TiNbFe4 (space group P-3m1), (10-10) surface, 4.0 Å film
functional: SevenNet-0 (machine-learned potential)
specific surface energy: 2.2 J/m^2